Simulation summary

With r2SCAN, we obtain for Li5ReO6 in C2/m a mass density of 5.14 g/cc, an energy above the lowest-energy combination of other phases of -115 meV per atom and a cohesive energy of the solid of 4.85 eV per atom.

With r2SCAN+rVV10, we obtain for Li4MgS3 in P-43m a mass density of 1.63 g/cc, an energy above the lowest-energy combination of other phases of 409 meV per atom and a cohesive energy of the solid of 3.34 eV per atom.

Calculations on NaCoIO6 in P312 with r2SCAN+U yield a mass density of 4.60 g/cc and an energy above the lowest-energy combination of other phases of 24 meV per atom.

Calculations on ZrOSe in P213 with r2SCAN yield a mass density of 6.19 g/cc, an energy above the lowest-energy combination of other phases of 34 meV per atom and a cohesive energy of the solid of 6.31 eV per atom.

Calculations on Ti4MoC5 in I4/m with r2SCAN yield a mass density of 5.71 g/cc, an energy above the lowest-energy combination of other phases of 16 meV per atom, a cohesive energy of the solid of 7.07 eV per atom and a total DOS at the Fermi energy of 0.28 per eV per atom.

Calculations on LiAuF4 in C2/c with r2SCAN yield a mass density of 5.80 g/cc and a cohesive energy of the solid of 3.32 eV per atom.

Calculations on Na5Cu3Au2O10 in C2/m with r2SCAN+rVV10 yield a mass density of 5.94 g/cc.

Measurements on Sn(SeO3)2 (P21/c) find a density of 4.68 g/cm³ (β, monoclinic, single crystal, calculated from X-ray cell). With r2SCAN, we obtain for tin(IV) selenite in P21/c a mass density of 4.57 g/cc, an energy above the lowest-energy combination of other phases of -43 meV per atom and a cohesive energy of the solid of 3.95 eV per atom.

With r2SCAN, we obtain for RuZnGe in Fdd2 a mass density of 9.58 g/cc, an energy above the lowest-energy combination of other phases of 54 meV per atom and a cohesive energy of the solid of 4.09 eV per atom.

With r2SCAN, we obtain for Sr5AuBi3 in P63/mcm a mass density of 6.61 g/cc, an energy above the lowest-energy combination of other phases of -46 meV per atom, a cohesive energy of the solid of 3.23 eV per atom and a total DOS at the Fermi energy of 0.04 per eV per atom.

In experiments on Co3Sn2S2 (R-3m), the density is 7.23 g/cm³ (rhombohedral, calculated from lattice parameters). With r2SCAN, we obtain for Co3Sn2S2 in R-3m a mass density of 7.36 g/cc, an energy above the lowest-energy combination of other phases of 20 meV per atom, a cohesive energy of the solid of 4.09 eV per atom and a total DOS at the Fermi energy of 0.25 per eV per atom.

With r2SCAN+rVV10, we obtain for AgP3Se6 in R3 a mass density of 4.73 g/cc, an energy above the lowest-energy combination of other phases of 19 meV per atom and a cohesive energy of the solid of 3.07 eV per atom.

Calculations on CsTl4F5 in I4/mmm with r2SCAN yield a mass density of 7.45 g/cc, an energy above the lowest-energy combination of other phases of 51 meV per atom and a cohesive energy of the solid of 3.37 eV per atom.

With PBE, we obtain for Na2LiBN2 in P42/mnm a mass density of 1.94 g/cc, an energy above the lowest-energy combination of other phases of 72 meV per atom and a cohesive energy of the solid of 3.97 eV per atom.

With r2SCAN, we obtain for BaMnFeAs2 in Cccm a mass density of 5.86 g/cc, an energy above the lowest-energy combination of other phases of 32 meV per atom, a cohesive energy of the solid of 3.94 eV per atom and a total DOS at the Fermi energy of 0.05 per eV per atom.

Calculations on Cd4OF6 in P42/nmc with r2SCAN yield a mass density of 6.31 g/cc, an energy above the lowest-energy combination of other phases of -4 meV per atom and a cohesive energy of the solid of 3.40 eV per atom.